DFT results

At the hybrid DFT (HSE06) level, YScInGaN4 (Pm) (remark: doubtful: it includes the strain energy of another functional's geometry) shows an energy of mixing ΔE_mix (reference states: Sc2InGaN4 and Y2InGaN4, both in space group Amm2) of 13.14 meV/atom.